Q: What does transition-state theory on r²SCAN+rVV10 give for the reaction Ru(tmm)(CO)3 → Ru(tmm)(CO)2* + CO* (Ru(tmm)(CO)3 = tricarbonyl(trimethylenemethane)ruthenium) at a full inhibitor layer of (dimethylamino)trimethylsilane (bound by SiMe3(NMe2) → SiC5H14N* + ½ H2; 0.9 per nm²) on unpassivated (010)-oriented NiSi (Pnma axes, with b the smallest lattice constant) (at a gas pressure of 10 Pa, in a 1.13 nm² simulation cell) (remark: not checked against measurements; the product can fall back, so it assumes a further step that takes 1 s; the slab has a lower form; with estimated vibrations)?
A: The log10 of the site-normalized net reaction rate in s⁻¹ at 150 °C, with competing channels neglected is 4.2, the log10 of the site-normalized net reaction rate in s⁻¹ at 250 °C, with competing channels neglected is 2.8 and the log10 of the site-normalized net reaction rate in s⁻¹ at 350 °C, with competing channels neglected is -0.2.